1. wurtzite GaN (P63mc), As on N's site next to Be on Ga's site, charge 0, spin 1/2, about Cs symmetry, nucleus: Be with 3 N at 1.73 Å and 1 As at 2.28 Å, part of the defect, 2.28 Å from the atom with the most spin: PBEsol on HSE06 geometries ⁹Be Fermi contact parameter 1.33 MHz, ⁹Be dipolar HFC constant A<sub>dip</sub> (A∥ = A<sub>iso</sub> + 2A_dip) -1.23 MHz, beryllium-9 nuclear quadrupole coupling constant (NQCC) 1.46 MHz, net spin within the atom's Voronoi cell 0.067 electrons